Calculated properties

Within HSE06 (partly with r2SCAN force constants) + T-matrix and Boltzmann transport, a P atom occupying a Sb lattice site in Ga1 Sb1 (uncharged) (remark: the same calculation in r2SCAN missed its lab check) is found to have a threshold defect concentration (lowering the lattice thermal conductivity at 300 K by 10%) of 2.5e+19 cm⁻³ and a threshold defect concentration (lowering the lattice thermal conductivity at 300 K by 50%) of 3.2e+20 cm⁻³.
the reaction Co(EtCp)2* → Co(EtCp)* + (EtCp)* on Si-terminated CoSi2(111) was studied in r2SCAN+rVV10//rev-vdW-DF2 (remark: this method puts whole depositions too far uphill), where its reaction energy (each species adsorbed separately) equals -1.60 eV.
Within rev-vdW-DF2, the reaction CHCHCHCH* + O* → CHCHCHC* + OH* on the Ru(0001) surface (remark: not checked against measurements) is found to have a reaction energy (each species adsorbed separately) of 0.37 eV.
Within HSE06 ΔSCF on r2SCAN+rVV10 geometries, a surface Hf atom (bonded to 6 O, and to N of the adsorbate; 1.7 Å below the adsorbate-free surface's top heavy atom; one of 2 alike) beside the adsorbed product of the step O-Hf(NEtMe)3* → O-Hf(NEtMe)(NMeCHMe)* + HNEtMe (earlier: Hf(NEtMe)4 binds at O-H and loses NEtMe as HNEtMe) on (-111)-oriented monoclinic HfO2 after surface hydroxylation (2.3 × 10¹⁴ terminal and 2.3 × 10¹⁴ bridging OH groups/cm²) (surface coverage 0.76 nm⁻²) (remark: its lab check passed, but had no case like this; the product may have lower forms; less sure, as electrons probably drifted into a level that the hole pulls down; less sure for a transition metal in a compound) is found to have a core-level Hf 4f7/2 binding-energy shift (relative to the substrate's own line) of -0.11 eV.
Within r2SCAN with semicore states, an O atom (bonded to 1 In, 1 Ga and 1 Zn at 1.86 to 2.15 Å) in amorphous InGaZnO4 of low density (4.75 g/cm³) (defect-free, quenched sample 1) (remark: such values missed their lab check; a learned potential made the glass) is found to have a quadrupole coupling C_Q of ¹⁷O of -2.25 MHz.
Within DD-PBE0 on HSE06 geometries, a P atom occupying a N lattice site in Al1 N1 (q = +1, S = 1/2, approximately C_3v symmetry) is found to have a net spin on all the Al atoms of 0.13 electrons, a net spin on all the N atoms of 0.36 electrons and a net spin on all the P atoms of 0.51 electrons.
A Fe atom occupying a B lattice site in zincblende BN (q = +1, n_def = 1 × 10²⁰ cm⁻³, no scattering by free carriers) was studied in r2SCAN + T-matrix and Boltzmann transport (remark: this method missed its lab check on dopants that give free carriers), where its lattice thermal conductivity at 300 K (with only the defect's mass change) equals 379 W/(m K).
Within ωB97X-D3(BJ), gaseous PtO (name: platinum monoxide) is found to have a Pt-O distance of 1.723 Å.